First-principles data

Within HSE06, Sc on Hf's site next to a vacancy of O in HfO2 [Pca21] (remark: shallow levels aren't counted) is found to have a most positive stable net charge of 2 e and a minimum stable charge of -3 e. Within HSE06, $\mathrm{Al_{Si}}$ in β-SiC (remark: Al_Si(0) may not be converged; shallow levels aren't counted) is found to have a most positive stable net charge of 0 e. Within HSE06, Mn on Ga's site next to Si on Ga's site in wurtzite GaN [P63mc] (remark: shallow levels aren't counted) is found to have a most positive stable net charge of 2 e and a minimum stable charge of 0 e. Within HSE06, F on O's site next to interstitial H in α-Al2O3 [R-3c] (remark: a lower state of F_O–H_i(+3) may be missing; shallow levels aren't counted) is found to have a most positive stable net charge of 3 e.